Calculated properties

* Cs3KCl4 in P4/mmm, #123: r²SCAN+rVV10 E_f -2.27 eV/atom
* zinc-blende cobalt(II) oxide: r²SCAN+rVV10 total magnetic moment per atom 0.00 μ_B/atom